We ran DFT-PBEsol on TiNbSb (I4mm) and found that its Debye characteristic temperature from elastic data is 404.2 K.
We ran DFT-PBEsol on scandium monosilicide (Pnma) and found that its Debye characteristic temperature from elastic data is 605.7 K.
We ran SevenNet-l3i5 (machine-learned potential) on LaBi2 (Cmce) and found that its Debye characteristic temperature from elastic data is 131.3 K.
We ran vdW-DF3-opt1 on YIrP (P-6m2) and found that its Debye characteristic temperature from elastic data is 293.1 K.
When ordered Y2Se0.5Te2.5 (C2/m) is calculated with DFT-PBEsol, the Debye characteristic temperature from elastic data is 192.9 K.
We ran DFT (r2SCAN) on Sr2AgCd (P21/m) and found that its Debye characteristic temperature from elastic data is 156.2 K.
We ran DFT-PBEsol on Co5CuTi6 (Cmmm) (on the lattice of Co5CuAl6) and found that its Debye characteristic temperature from elastic data is 392.4 K.
When MoTeSe (Pmn21) is calculated with DFT-PBEsol, the Debye characteristic temperature from elastic data is 381.9 K.
When MoIrAu (P21/m) (on the lattice of MoIrNi) is calculated with DFT (r2SCAN), the Debye characteristic temperature from elastic data is 417.8 K.
We ran DFT-PBEsol on Zr2BiAs (R-3m) and found that its Debye characteristic temperature from elastic data is 289.9 K.